First-principles data

Si on the Rh site at the coincidence interface between RhAl(110) and O-terminated α-quartz SiO2(0001), one solute atom per 1.25 nm², with SiO2 strained 0.9% and -1.1% to fit a 10:6 surface-cell match at 0° rotation | r2SCAN (remark: this method missed its lab check; an idealized interface, with no sites tried inside the SiO2; the partner has distorted; the conductor would break within itself first; the fracture surfaces are metastable; the bare oxygen-rich face may have a lower form) | change in ideal work of separation per segregant atom, Rice-Wang thermodynamic model, segregant on the RhAl fracture surface (negative if embrittling): 1.31 eV | change in interfacial work of separation ΔW_sep per area, solute on the RhAl side after fracture: 0.17 J/m^2
hcp-Ru STGB (20-21)[1-210] with O solute, solute coverage of one atom per 0.72 nm² | RPBE (remark: only its sign in r2SCAN was checked against measurements) | change in ideal work of separation per segregant atom, Rice-Wang thermodynamic model, segregant at its most favourable site on either fracture surface (negative if embrittling): -3.11 eV
interstitial N at the coincidence interface of Al-terminated θ-CuAl2(001) with two sheets of graphene, a single solute atom per 1.08 nm², 3:20 in-plane cell ratio, misoriented by 15°, graphene strained 3.5%/-0.4% | rev-vdW-DF2 (remark: the same calculation in r2SCAN missed its lab check; an idealized interface, with no sites tried inside the graphene) | Rice-Wang work-of-separation change ΔW_sep per segregated atom ending up on the exposed graphene (positive if strengthening): 5.11 eV
B substituting for Si at the metastable form of the coincidence interface of C54 TiSi2(001) with N-terminated wurtzite AlN(000-1), interfacial area of 0.79 nm² per solute, 4:9 surface-cell matching, rotated 0.1°, strains of 2.5% and 1.9% applied to AlN, a the shortest and c the longest lattice axis | r2SCAN (remark: this method missed its lab check; an idealized interface, with no sites tried inside the AlN; the clean interface may be only metastable; the conductor would break within itself first; includes a transfer of charge that parted faces wouldn't have) | change in ideal work of separation per segregant atom, Rice-Wang thermodynamic model, segregant on the AlN fracture surface (negative if embrittling): -2.84 eV | change in interfacial work of separation ΔW_sep per area, solute on the AlN side after fracture: -0.58 J/m^2